DFT results

At the r2SCAN meta-GGA level, Ni4Au2CuAgPb8 in C2/m shows an average distance from Ag to its 8 nearest neighbors of 2.856 Å and an average distance from Cu to its 8 nearest neighbors of 2.774 Å.